Simulation summary

compound; case; functional; remark; log10 of the rate constant of the forward reaction in s⁻¹ at 200 °C; log10 of the rate constant of the forward reaction in s⁻¹ at 300 °C; log10 of the rate constant of the forward reaction in s⁻¹ at 400 °C
reaction AlH3(N(CH3)3)* → AlH2(N(CH3)3)* + H* on Al/Ni-terminated NiAl(110) precovered with 3.0 (EtCp) per nm²; periodic surface cell of 1.64 square nanometres; harmonic transition-state theory on r2SCAN+rVV10//rev-vdW-DF2; "the same calculation in rev-vdW-DF2 missed its lab check on clean surfaces' barriers; may be too fast, as any rise to the separated fragments isn't counted"; 11.6; 11.9; 12.1